Simulation summary

According to DFT (PBEsol), the (110) face of orthorhombic tridymite (SiO2) (space group C222_1) (13.2 Å thick layer) (remark: doubtful: it includes the strain energy of another functional's geometry) has a surface formation energy of 1.79 J/m2. Experiment gives SiO2 (amorphous) a mean surface energy of 0.27 J/m² (surface enthalpy).

At the SevenNet-0 (machine-learned potential) level, the (110) surface of rock-salt SrS (space group Fm-3m) (8.5 Å film) shows a surface formation energy of 0.76 J/m2.

At the PET-OMat-S (machine-learned potential) level, B1 ZrN (110) (9.6 Å thick layer) shows a surface formation energy of 2.25 J/m2.

According to DFT (PBE), CoNi2Al3 (100) (space group Cmmm) (6.1 Å thick layer) (remark: doubtful: it includes the strain energy of another functional's geometry) has a surface formation energy of 1.65 J/m2.

At the SevenNet-l3i5 (machine-learned potential) level, NiSn (001) (space group Pnma) (8.7 Å thick layer) shows a surface formation energy of 0.84 J/m2.

According to DFT (PBEsol), ordered In0.4Ga0.2Al0.4As (11-20) (space group R3m) (4.1 Å thick layer) has a surface formation energy of 0.53 J/m2.

According to MEAM (force field), α′-CoFe (110) (12.1 Å thick layer) has a surface formation energy of 2.47 J/m2.

At the DFT (LDA) level, Mo3Ru3Co (11-20) (space group R3m) (6.7 Å thick layer) (remark: doubtful: it includes the strain energy of another functional's geometry) shows a surface formation energy of 3.14 J/m2.

At the revPBE level, PdNiAl3 (11-20) (space group P3m1) (8.1 Å thick layer) (remark: doubtful: it includes the strain energy of another functional's geometry) shows a surface formation energy of 1.35 J/m2.

At the SevenNet-l3i5 (machine-learned potential) level, ordered Ga0.5Al0.5As (100) (space group Pmn2_1) (6.0 Å thick layer) shows a surface formation energy of 0.64 J/m2.

At the MACE-MPA-0 (machine-learned potential) level, Pt2AgCu4Al3 (010) (space group Cm) (6.3 Å thick layer) shows a surface formation energy of 1.11 J/m2.

At the PET-OMAD-S (machine-learned potential) level, VNbS4 (010) (space group Cmmm) (8.3 Å thick layer) shows a surface formation energy of 0.37 J/m2.

According to PET-OMat-S (machine-learned potential), the (111) surface of Co (space group Fm-3m) (18.3 Å film) has a surface formation energy of 2.06 J/m2. Experimentally, Co (Fm-3m) has a mean surface energy of 2.282 J/m² (high temperature, near melting point).

According to DFT (LDA), the (110) surface of ScInN2 (space group P4/mmm) (9.1 Å film) (remark: doubtful: it includes the strain energy of another functional's geometry) has a surface formation energy of 1.21 J/m2.

According to PET-OMat-S (machine-learned potential), Ti2NbN3 (001) (space group I4/mmm) (12.9 Å thick layer) has a surface formation energy of 1.16 J/m2.

At the MACE-MPA-0 (machine-learned potential) level, LuSc2N3 (10-10) (space group P-3m1) (8.4 Å thick layer) shows a surface formation energy of 2.59 J/m2.

According to WC, Y2O3 (0001) (space group R-3c) (10.0 Å thick layer) (remark: doubtful: it includes the strain energy of another functional's geometry) has a surface formation energy of 1.60 J/m2. As measured, Y2O3 (cubic, Ia-3) has a mean surface energy of 1.66 J/m² (surface enthalpy).

According to MACE-MPA-0 (machine-learned potential), TiMoN2 (10-10) (space group P-3m1) (9.8 Å thick layer) has a surface formation energy of 1.45 J/m2.

According to PET-OMat-S (machine-learned potential), La2Ni2In (100) (space group P4/mbm) (3.8 Å thick layer) has a surface formation energy of 0.89 J/m2.

According to SevenNet-0+D3(BJ) (machine-learned potential), HfSnO4 (100) (space group Cmmm) (3.4 Å thick layer) has a surface formation energy of 1.64 J/m2.

According to PET-OMat-S (machine-learned potential), the (11-20) surface of TaSiC2 (space group R3m) (8.0 Å film) has a surface formation energy of 1.88 J/m2.

At the DFT (PBE) level, ordered Zr0.5Ti0.5N (11-20) (space group R-3m) (9.3 Å thick layer) (remark: doubtful: it includes the strain energy of another functional's geometry) shows a surface formation energy of 2.61 J/m2.

At the DFT (PBEsol) level, ordered MoGe0.5Si1.5 (010) (space group Amm2) (9.1 Å thick layer) shows a surface formation energy of 2.29 J/m2.

At the SevenNet-0 (machine-learned potential) level, the (10-10) surface of Mg2ZnO3 (space group P-3m1) (5.1 Å film) shows a surface formation energy of 1.42 J/m2.